monoclinic S1 Se3 Zr2 [Cm, No. 8]
functional: DFT-LDA
enthalpy of formation: -1.49 eV/atom

Ca2VTaO6 [P4/mmm]
functional: DFT (PBE)
enthalpy of formation: -2.81 eV/atom

orthorhombic hafnium zirconium hydride HfZrH4 [Imma, No. 74]
functional: DFT (PBEsol)
enthalpy of formation: -0.63 eV/atom

monoclinic magnesium cadmium oxide MgCd5O6 [C2, No. 5]
functional: DFT (PBE)
enthalpy of formation: -1.19 eV/atom

monoclinic Cd5 Hg1 S3 Te3 [Pm, No. 6]
functional: PBE+rVV10L
remark: doubtful: it includes the strain energy of another functional's geometry
enthalpy of formation: -0.42 eV/atom

BN [F-43m]
functional: PET-OMAD-S (machine-learned potential)
enthalpy of formation: -1.39 eV/atom
expt.: formation enthalpy = -266.8 kJ/mol (cubic (c-BN), 298 K, fluorine combustion calorimetry)

orthorhombic scandium orthotantalate [Cmc21, No. 36]
functional: DFT-LDA
remark: doubtful: it includes the strain energy of another functional's geometry
enthalpy of formation: -3.41 eV/atom

trigonal niobium molybdenum carbide NbMoC2 [P-3m1, No. 164]
functional: DFT (PBEsol)
enthalpy of formation: -0.10 eV/atom

trigonal Ga2 S1 Se1 [P-3m1, No. 164], two-dimensional (2D) nanosheet, 1 monolayer
functional: PET-OMAD-S+D3(BJ) (machine-learned potential)
enthalpy of formation: -0.53 eV/atom

tetragonal cesium rubidium platinum chloride CsRb3Pt2Cl12 [P-4m2, No. 115]
functional: DFT (r2SCAN)
enthalpy of formation: -1.50 eV/atom

monoclinic In6 S2 Se3 Te1 [Cm, No. 8]
functional: PET-OMat-S+D3(BJ) (machine-learned potential)
enthalpy of formation: -0.49 eV/atom

TiSi [Cmmm]
functional: DFT (PBEsol)
enthalpy of formation: -0.62 eV/atom
expt.: TiSi (orthorhombic, Pnma): formation enthalpy = -39.2 kcal/mol

hexagonal Br1 Co2 P1 [P-6m2, No. 187]
functional: DFT-LDA
remark: doubtful: it includes the strain energy of another functional's geometry
enthalpy of formation: -0.36 eV/atom

AuAg3 [C2/m]
functional: MACE-MPA-0 (machine-learned potential)
enthalpy of formation: -0.03 eV/atom

monoclinic C1 Hf3 N2 [P2/m, No. 10]
functional: DFT (r2SCAN)
enthalpy of formation: -1.78 eV/atom

ZnSiSb2 [R3m]
functional: DFT (PBE)
enthalpy of formation: 0.09 eV/atom